Computed values

B3LYP-D4/C-PCM with no outer waters gives [GeCl2(OH)3]⁻ dissolved in water (trigonal bipyramidal, S = 0) a minimum germanium-to-chlorine bond distance of 2.252 Å, a maximum Ge–Cl bond length of 2.544 Å and a Ge–OH distance of 1.798 Å.